Task: estimate the PBE0 result for a neutral vacant Al site (VAl) in ordered Sc0.5Al0.5N [Pna21, orthorhombic] (32 atoms/cell).
Answer: theoretical widest gap near the Fermi level 1.931 eV, theoretical gap between filled and empty levels 1.694 eV, net spin moment of the cell 3 μB and largest spin moment on one atom 0.533 μB